{"formula": "AgNi2Cl6", "sg": "P-31m", "xc": "r2SCAN+U", "shortest Ni–Cl bond length [Å]": 2.39, "shortest Ag–Cl bond length [Å]": 2.64}
{"formula": "Sr2AgSb2", "sg": "C2/m", "xc": "r2SCAN+rVV10", "shortest Ag–Sb bond length [Å]": 2.70, "shortest Sr–Sb bond length [Å]": 3.31}
{"formula": "Cs4BaPu3O12", "sg": "R-3, rhombohedral", "xc": "r2SCAN+U", "shortest Pu–O bond length [Å]": 1.90, "shortest Ba–O bond length [Å]": 2.61, "shortest Cs–O bond length [Å]": 3.18}
{"formula": "C34H42Si4", "sg": "P-1, triclinic", "xc": "r2SCAN+rVV10", "shortest C–H bond length [Å]": 1.08, "C–C nearest-neighbor distance [Å]": 1.22, "shortest Si–C bond length [Å]": 1.83}
{"formula": "Mg6PtIn2", "sg": "P-62m, hexagonal", "xc": "DFT (r2SCAN)", "shortest Mg–Pt bond length [Å]": 2.66, "shortest Mg–In bond length [Å]": 3.03}
{"formula": "ThPd2Si2", "sg": "I4/mmm", "xc": "DFT (r2SCAN)", "Si–Si nearest-neighbor distance [Å]": 2.37, "shortest Pd–Si bond length [Å]": 2.49, "shortest Th–Si bond length [Å]": 3.21}
{"formula": "Rb2MgO2", "sg": "Ibam, orthorhombic", "xc": "DFT (r2SCAN)", "shortest Mg–O bond length [Å]": 2.00, "shortest Rb–O bond length [Å]": 2.79}
{"formula": "TlIn5Br6", "sg": "C2/m", "xc": "r2SCAN+rVV10", "shortest In–Br bond length [Å]": 3.27, "shortest Tl–Br bond length [Å]": 3.29}
{"formula": "CaNiPdGa2", "sg": "I-4m2, tetragonal", "xc": "DFT (r2SCAN)", "shortest Ni–Ga bond length [Å]": 2.44, "shortest Pd–Ga bond length [Å]": 2.44, "shortest Ca–Ga bond length [Å]": 3.16}
{"formula": "HfTi4Bi4", "sg": "I4/m, tetragonal", "xc": "DFT (r2SCAN)", "shortest Ti–Bi bond length [Å]": 2.88, "shortest Hf–Ti bond length [Å]": 3.06}
{"formula": "Ti3Pd2", "sg": "P4/mmm, tetragonal", "xc": "DFT (r2SCAN)", "shortest Ti–Pd bond length [Å]": 2.77, "Ti–Ti nearest-neighbor distance [Å]": 2.87}
{"formula": "Rb3NaZn2F9", "sg": "P-3m1, trigonal", "xc": "DFT (r2SCAN)", "shortest Zn–F bond length [Å]": 1.94, "shortest Na–F bond length [Å]": 2.25, "shortest Rb–F bond length [Å]": 2.88}
{"formula": "NbMo14Cr", "sg": "P4/mmm, tetragonal", "xc": "DFT (r2SCAN)", "shortest Mo–Cr bond length [Å]": 2.70, "Mo–Mo nearest-neighbor distance [Å]": 2.70, "shortest Nb–Mo bond length [Å]": 2.74}
{"formula": "MnPaNpO6", "sg": "P21/c, monoclinic", "xc": "r2SCAN+U", "shortest Mn–O bond length [Å]": 2.01, "shortest Np–O bond length [Å]": 2.03, "shortest Pa–O bond length [Å]": 2.08}
{"formula": "GdMoC2", "sg": "Pnma, orthorhombic", "xc": "DFT (r2SCAN)", "shortest Mo–C bond length [Å]": 2.06, "shortest Gd–C bond length [Å]": 2.47}
{"formula": "Ca3OsN3", "sg": "Cmcm, orthorhombic", "xc": "DFT (r2SCAN)", "shortest Os–N bond length [Å]": 1.88, "shortest Ca–N bond length [Å]": 2.36}